DFT results

r²SCAN run on Ta4AuC3 (P63/mmc), B substituting for C (site 2 of 2), 16.7% B finished: N(E) within ~0.4 eV of E_F = 0.380 states/eV per atom
vdW-DF-C09 run on cubic intermetallic ZrIrPdAl (No. 216) finished: N(E) within ~0.4 eV of E_F = 0.577 states/eV per atom